With PBEsol+DMFT at 600 K, we obtain for KLaTcO4 [P4/nmm] (double counting: following, kelvin: 600) a magnetic-ion contribution to the states at the poorer edge of that gap of 62 %. With G₀W₀@r2SCAN, before the exciton, we obtain for wurtzite zinc monoselenide a calculated fundamental gap from G0W0 without electron–hole interaction of 2.77 eV.